{"compound": "SrPb5Te6", "space_group": "C2/m, #12", "method": "HSE06 hybrid DFT", "heat of formation [eV/atom]": -0.71}
{"compound": "MnCoGe", "space_group": "P6_3/mmc, #194", "method": "HSE06 hybrid DFT", "remark": "doubtful: it includes the strain energy of another functional's geometry", "heat of formation [eV/atom]": -0.06}